Simulation summary

We ran transition-state theory with Eckart tunneling on ωB97M-V//ωB97X-D3(BJ) on the gas-phase ligand exchange AlF3 + SiCl(CH3)3 → AlClF2 + SiF(CH3)3 (remark: not checked against measurements; overstated, as the saddle lies below the reactants) and found that its common logarithm of the limiting high-pressure reaction probability per collision at 100 °C is -1.7, its common logarithm of the limiting high-pressure reaction probability per collision at 200 °C is -2.4, its common logarithm of the limiting high-pressure reaction probability per collision at 300 °C is -2.9 and its common logarithm of the limiting high-pressure reaction probability per collision at 400 °C is -3.2. When the silyl-transfer reaction Ga(CH3)3 + Si2Cl6 → Ga(SiCl3)(CH3)2 + SiCl3CH3 in the gas phase is calculated with transition-state theory with Eckart tunneling on ωB97M-V//ωB97X-D3(BJ) (remark: not checked against measurements), the common logarithm of the limiting high-pressure reaction probability per collision at 100 °C is -21.8, the common logarithm of the limiting high-pressure reaction probability per collision at 200 °C is -18.5, the common logarithm of the limiting high-pressure reaction probability per collision at 300 °C is -16.3 and the common logarithm of the limiting high-pressure reaction probability per collision at 400 °C is -14.8. When the bimolecular gas-phase addition step SiH2Cl2 + OsO4 → OsO3(SiH2ClO)Cl is calculated with transition-state theory with Eckart tunneling on ωB97M-V//ωB97X-D3(BJ) (remark: not checked against measurements; may be far slower at low pressure), the common logarithm of the limiting high-pressure reaction probability per collision at 100 °C is -20.2, the common logarithm of the limiting high-pressure reaction probability per collision at 200 °C is -16.9, the common logarithm of the limiting high-pressure reaction probability per collision at 300 °C is -14.8 and the common logarithm of the limiting high-pressure reaction probability per collision at 400 °C is -13.2. We ran transition-state theory with Eckart tunneling on ωB97M-V//ωB97X-D3(BJ) on the homogeneous gas-phase protolytic reaction between AlH(CH3)2 and PH3 producing AlH(CH3)(PH2) and CH4 (remark: this method missed its lab check on rates) and found that its common logarithm of the limiting high-pressure reaction probability per collision at 100 °C is -17.4, its common logarithm of the limiting high-pressure reaction probability per collision at 200 °C is -14.7, its common logarithm of the limiting high-pressure reaction probability per collision at 300 °C is -12.8 and its common logarithm of the limiting high-pressure reaction probability per collision at 400 °C is -11.5. When Al(CH3CH(CH3)O)(CH3)2(g) + CH3SH(g) → Al(CH3S)(CH3)2(g) + CH3CH(CH3)OH(g) is calculated with transition-state theory with Eckart tunneling on ωB97M-V//ωB97X-D3(BJ) (remark: this method missed its lab check on rates; overstated, as the saddle lies below the reactants), the common logarithm of the limiting high-pressure reaction probability per collision at 100 °C is -4.9, the common logarithm of the limiting high-pressure reaction probability per collision at 200 °C is -4.6, the common logarithm of the limiting high-pressure reaction probability per collision at 300 °C is -4.8 and the common logarithm of the limiting high-pressure reaction probability per collision at 400 °C is -4.9. When the homogeneous gas-phase protolytic reaction between MoCl5 and CH3CH2OH producing Mo(CH3CH2O)Cl4 and HCl is calculated with transition-state theory with Eckart tunneling on ωB97M-V//ωB97X-D3(BJ) (remark: this method missed its lab check on rates), the common logarithm of the limiting high-pressure reaction probability per collision at 100 °C is -5.7, the common logarithm of the limiting high-pressure reaction probability per collision at 200 °C is -5.7, the common logarithm of the limiting high-pressure reaction probability per collision at 300 °C is -5.7 and the common logarithm of the limiting high-pressure reaction probability per collision at 400 °C is -5.7. We ran transition-state theory with Eckart tunneling on ωB97M-V//ωB97X-D3(BJ) on the gas-phase silylation Ni(Me-amd)2 + SiH4 → Ni(Me-amd)(SiH3) + HMe-amd (HMe-amd: N,N'-dimethylacetamidine, Me-amd: N,N'-dimethylacetamidinate) (remark: not checked against measurements; needs a change of spin, so may be far slower) and found that its log10 of the per-collision reaction efficiency for the triplet channel at 100 °C in the high-pressure limit is -15.5, its log10 of the per-collision reaction efficiency for the triplet channel at 200 °C in the high-pressure limit is -12.8, its log10 of the per-collision reaction efficiency for the triplet channel at 300 °C in the high-pressure limit is -11.0 and its log10 of the per-collision reaction efficiency for the triplet channel at 400 °C in the high-pressure limit is -9.6. We ran transition-state theory with Eckart tunneling on ωB97M-V//ωB97X-D3(BJ) on the gas-phase ligand exchange MoHCp(CO)3 + SiH2Cl2 → MoCpCl(CO)3 + SiH3Cl (remark: not checked against measurements; part of the path wasn't followed, so the barrier may be higher) and found that its common logarithm of the limiting high-pressure reaction probability per collision at 100 °C is -27.1, its common logarithm of the limiting high-pressure reaction probability per collision at 200 °C is -22.6, its common logarithm of the limiting high-pressure reaction probability per collision at 300 °C is -19.7 and its common logarithm of the limiting high-pressure reaction probability per collision at 400 °C is -17.6. We ran transition-state theory with Eckart tunneling on ωB97M-V//ωB97X-D3(BJ) on the gas-phase formation of WH(O)2Cl and GeH3Cl from WO2Cl2 and GeH4 via ligand exchange (remark: not checked against measurements) and found that its common logarithm of the limiting high-pressure reaction probability per collision at 100 °C is -20.7, its common logarithm of the limiting high-pressure reaction probability per collision at 200 °C is -17.2, its common logarithm of the limiting high-pressure reaction probability per collision at 300 °C is -14.9 and its common logarithm of the limiting high-pressure reaction probability per collision at 400 °C is -13.2. We ran transition-state theory with Eckart tunneling on ωB97M-V//ωB97X-D3(BJ) on the homogeneous gas-phase protolytic reaction between SiCl(CH3)3 and CH3CH2OH producing SiCl(CH3)2(OCH2CH3) and CH4 (remark: this method missed its lab check on rates) and found that its common logarithm of the limiting high-pressure reaction probability per collision at 100 °C is -27.0, its common logarithm of the limiting high-pressure reaction probability per collision at 200 °C is -22.6, its common logarithm of the limiting high-pressure reaction probability per collision at 300 °C is -19.7 and its common logarithm of the limiting high-pressure reaction probability per collision at 400 °C is -17.6. We ran transition-state theory with Eckart tunneling on ωB97M-V//ωB97X-D3(BJ) on the homogeneous gas-phase protolytic reaction between WO(NH2)3Cl and NH3 producing WO(NH2)4 and HCl (remark: this method missed its lab check on rates) and found that its common logarithm of the limiting high-pressure reaction probability per collision at 100 °C is -14.3, its common logarithm of the limiting high-pressure reaction probability per collision at 200 °C is -11.9, its common logarithm of the limiting high-pressure reaction probability per collision at 300 °C is -10.4 and its common logarithm of the limiting high-pressure reaction probability per collision at 400 °C is -9.4. When the gas-phase conversion of (C5H5)Ni(allyl) to (C5H5)NiH by SiH(CH3)3 with release of Si(CH2CHCH2)(CH3)3 is calculated with transition-state theory with Eckart tunneling on ωB97M-V//ωB97X-D3(BJ) (remark: not checked against measurements; part of the path wasn't followed, so the barrier may be higher; needs a change of spin, so may be far slower), the log₁₀ reaction probability per collision (100 °C, singlet surface, high-pressure limit) is -20.2, the log₁₀ reaction probability per collision (200 °C, singlet surface, high-pressure limit) is -17.2, the log₁₀ reaction probability per collision (300 °C, singlet surface, high-pressure limit) is -15.2 and the log₁₀ reaction probability per collision (400 °C, singlet surface, high-pressure limit) is -13.8.